Simulation summary

| Formula | Symmetry | Method | Remark | Energy of mixing from Ag3InAl2Se6 and Li3InAl2Se6 in the I-4 structure [meV/atom] |
|---|---|---|---|---|
| Li3Ag3In2Al4Se12 | I-4 | LDA | doubtful: it includes the strain energy of another functional's geometry | -3.469 |